First-principles data

## ZrTiSn2S8, sheet
revPBE results
remark: doubtful: it includes the strain energy of another functional's geometry
energy of mixing from ZrSnS4 and TiSnS4 as such sheets: 3.000 meV/atom